Calculations on La on Ba's site in Ba3GeO (space group Pnma) with a hydrogen-like model (on r2SCAN+rVV10's band mass) (remark: a hydrogen-like estimate) yield a La donor ionization energy of 0.01 eV and a depth of the defect's deepest level from the nearer band edge of 0.01 eV.